Calculated properties

LaPd5 (Cmmm, orthorhombic) | phonons alone in r²SCAN, at 300 K | electron mean free path λ at 300 K (r2SCAN, with any SOC correction) 19.7 nm | phonon contribution to the electrical resistivity at 300 K at the r2SCAN level, with any spin-orbit coupling (SOC) correction included 11.27 uOhm cm
PbFeO(BO3) (Pnma) | Boltzmann equation in r²SCAN+U | coherence fraction κC/κL at 300 K (r2SCAN+U, BTE) 11.25 % | mean relative phonon linewidth at 300 K (r2SCAN+U) 2.7 %